rock-salt KCl (space group Fm-3m), -1.2% biaxial strain in the (001) plane; PBE0@PBE; computed smallest direct gap: 7.164 eV [experiment: unstrained KCl (Fm-3m): band gap = 8.69 eV (ambient conditions)]
Zn₂STe (space group P-4m2); GW (G0W0 from PBE); computed smallest direct gap: 1.563 eV